Simulation summary

Calculations on PdCl3 (Immm) with r2SCAN+rVV10 yield a maximum magnetic moment on an individual atom of 0.18 μB, a saturation magnetisation μ_0M_s of 0.02 T and a modulus of the electron spin polarization P(E_F) of 53 %.

Calculations on the niobium manganese germanide NbMnGe (Pnma) with r2SCAN meta-GGA (remark: the magnetic order is undecided) yield a maximum magnetic moment on an individual atom of 2.79 μB, a saturation magnetisation μ_0M_s of 0.60 T, a modulus of the electron spin polarization P(E_F) of 11 % and an energy by which FM order is favored over the best competing order of 1 meV per magnetic atom.

Calculations on La4YTh (P63/mmc) with r2SCAN meta-GGA (remark: the magnetic order is undecided) yield a maximum magnetic moment on an individual atom of 0.11 μB, a saturation magnetisation μ_0M_s of 0.02 T, a modulus of the electron spin polarization P(E_F) of 0.0 % and an energy by which FM order is favored over the best competing order of 1 meV per magnetic atom.

Calculations on SrYSb (I4/mmm) with r2SCAN+rVV10 (remark: the magnetic order is undecided) yield a maximum magnetic moment on an individual atom of 0.38 μB, a saturation magnetisation μ_0M_s of 0.09 T, a modulus of the electron spin polarization P(E_F) of 47 % and an energy by which FM order is favored over the best competing order of 3 meV per magnetic atom.